Computed values

1. intermetallic PdAu3Cu2In3 [P-62m, hexagonal], neutral Cu self-interstitial (Cu_i), simulation box of 27 atoms: WC density of states within about 0.4 eV of the Fermi level 0.320 states/eV per atom
2. SrAgO2 (strontium silver oxide) [P4/mmm, tetragonal], neutral H interstitial (H_i), simulation box of 32 atoms: MS-B86bl density of states within about 0.4 eV of the Fermi level 0.117 states/eV per atom
3. Pt2AgSn4 [R-3m], Sb substituting for Sn (4-fold site), 1 in 16: GGA-PBEsol density of states within about 0.4 eV of the Fermi level 0.360 states/eV per atom
4. Zr4C3Si [P63/mmc, hexagonal]: r²SCAN-L (remark: doubtful) density of states within about 0.4 eV of the Fermi level 0.216 states/eV per atom
5. Ta2CSe2 [C2/m, monoclinic]: r²SCAN-L density of states within about 0.4 eV of the Fermi level 0.232 states/eV per atom
6. NpTe (neptunium telluride) [Fm-3m, cubic], Te-site I (I_Te), sublattice concentration 1/16: LDA density of states within about 0.4 eV of the Fermi level 3.599 states/eV per atom, spin polarisation near the Fermi level 85.77 %, net spin moment of the cell 70.77 μB, largest spin moment on one atom 3.874 μB
7. Al3Ga3N4P2 [P3m1, trigonal], N-site As (As_N) (site 3 of 4), sublattice concentration 1/12: optPBE-vdW density of states within about 0.4 eV of the Fermi level 0.043 states/eV per atom
8. intermetallic TaW5Mo [Fmm2, orthorhombic], W-site vanadium (site 1 of 5), 10% V substitution: HSEsol density of states within about 0.4 eV of the Fermi level 0.363 states/eV per atom
9. RuPt9Pd2 [P4/mmm], Au substituting for Pt (site 1 of 4), 1 in 18: r²SCAN density of states within about 0.4 eV of the Fermi level 1.353 states/eV per atom
10. AuAsTe [P-1, triclinic], neutral As self-interstitial (As_i), simulation box of 30 atoms: BEEF-vdW density of states within about 0.4 eV of the Fermi level 0.359 states/eV per atom
11. Sr2PtNi3Sb4 (strontium platinum nickel antimonide) [P-4m2, tetragonal], neutral Pt-on-Sb antisite defect (Pt_Sb) (site 2 of 3), simulation box of 30 atoms: BEEF-vdW density of states within about 0.4 eV of the Fermi level 0.606 states/eV per atom
12. intermetallic Mg5AgSn4 [P4/mmm, tetragonal], neutral H interstitial (H_i), simulation box of 40 atoms: PBEsol+D3(BJ) density of states within about 0.4 eV of the Fermi level 0.416 states/eV per atom
13. intermetallic ScAuZn [P-62m, hexagonal]: vdW-DF3-opt2 density of states within about 0.4 eV of the Fermi level 0.665 states/eV per atom
14. W4TaS8Se2 [P1, triclinic], Se-site As (As_Se) (site 2 of 2), sublattice concentration 1/4: HSE06+D3(BJ) (remark: doubtful: the average over energy may be far from the value at the Fermi level itself, and can even change the other way) density of states within about 0.4 eV of the Fermi level 0.218 states/eV per atom
15. CaNi2In2 [P-1]: GGA-PBEsol density of states within about 0.4 eV of the Fermi level 0.654 states/eV per atom, shear modulus (Hill average) 26.76 GPa, Young's modulus (Hill average) 71.52 GPa, Poisson's ratio (Hill average) 0.337, longitudinal speed of sound in a polycrystal 4.068 km/s, transverse speed of sound in a polycrystal 2.020 km/s
16. SnGe5 (tin germanide) [Pmm2, orthorhombic], neutral Ge vacancy (V_Ge) (site 7 of 7), simulation box of 24 atoms: r²SCAN density of states within about 0.4 eV of the Fermi level 0.256 states/eV per atom
17. intermetallic Mn2AlZn [P4/mmm, tetragonal]: LDA density of states within about 0.4 eV of the Fermi level 0.756 states/eV per atom, spin polarisation near the Fermi level -56.20 %, largest spin moment on one atom 2.145 μB, magnetocrystalline anisotropy (positive for an easy axis) -0.038 meV/atom, magnetocrystalline anisotropy per volume (positive for an easy axis) -0.492 MJ/m³, orbital moment of the most magnetic element 0.041 μB
18. PuH3 (plutonium hydride) [P63/mmc, hexagonal], Pu-site La (La_Pu), sublattice concentration 1/6: r²SCAN density of states within about 0.4 eV of the Fermi level 0.234 states/eV per atom, spin polarisation near the Fermi level 95.57 %, net spin moment of the cell 25 μB, largest spin moment on one atom 4.165 μB
19. Y3Cu4Si2 (yttrium copper silicide) [C2/m, monoclinic], neutral Y vacancy (V_Y) (site 2 of 2), simulation box of 27 atoms: HSE density of states within about 0.4 eV of the Fermi level 0.337 states/eV per atom
20. intermetallic Ir3Ni7 [C2/m, monoclinic], neutral H interstitial (H_i), simulation box of 30 atoms: r²SCAN+SOC density of states within about 0.4 eV of the Fermi level 1.473 states/eV per atom
21. C38-type AlMnGe, Mn-site Si (Si_Mn), 12.5% Si substitution: AM05 density of states within about 0.4 eV of the Fermi level 0.558 states/eV per atom, spin polarisation near the Fermi level -28.69 %, net spin moment of the cell 10.52 μB, largest spin moment on one atom 1.943 μB
22. Zr7C3N4 [Cm, monoclinic], N-site P (P_N) (site 2 of 4), sublattice concentration 1/12: HSE density of states within about 0.4 eV of the Fermi level 0.200 states/eV per atom
23. L21 InPd2Sc: HSE density of states within about 0.4 eV of the Fermi level 0.402 states/eV per atom
24. In5S8 (indium sulfide) [I-4m2, tetragonal]: BEEF-vdW density of states within about 0.4 eV of the Fermi level 0.745 states/eV per atom
25. A15 V3Pt [Pm-3n], Cd substituting for Pt, 1 in 8: HSE density of states within about 0.4 eV of the Fermi level 0.759 states/eV per atom
26. ZrHfGe2As2 [P4mm, tetragonal], neutral As vacancy (V_As) (5-fold site), simulation box of 24 atoms: HSE density of states within about 0.4 eV of the Fermi level 0.306 states/eV per atom
27. Y2HfN3 [P-3m1], Zr substituting for Hf, 1 in 4: HISS density of states within about 0.4 eV of the Fermi level 0.152 states/eV per atom
28. intermetallic FePt3 [P4/mmm, tetragonal], Pt-site Pd (Pd_Pt) (site 1 of 2), sublattice concentration 1/24: r²SCAN density of states within about 0.4 eV of the Fermi level 0.705 states/eV per atom, net spin moment of the cell 0.000 μB, largest spin moment on one atom 3.629 μB
29. Hf5Te4 (hafnium telluride) [I4/m, tetragonal], Hf-site La (La_Hf) (12-fold site), sublattice concentration 1/15: SOGGA density of states within about 0.4 eV of the Fermi level 0.567 states/eV per atom
30. intermetallic Mg3HfNi8 [Cm, monoclinic], neutral Ni vacancy (V_Ni) (site 2 of 4), simulation box of 36 atoms: HSE density of states within about 0.4 eV of the Fermi level 0.541 states/eV per atom
31. Y2TaPt4Ge3 (yttrium tantalum platinum germanide) [C222, orthorhombic]: GGA-PBEsol density of states within about 0.4 eV of the Fermi level 0.574 states/eV per atom
32. HfFe4Ge2 (hafnium iron germanide) [P42/mnm, tetragonal]: r²SCAN density of states within about 0.4 eV of the Fermi level 0.662 states/eV per atom, spin polarisation near the Fermi level -35.43 %, largest spin moment on one atom 2.616 μB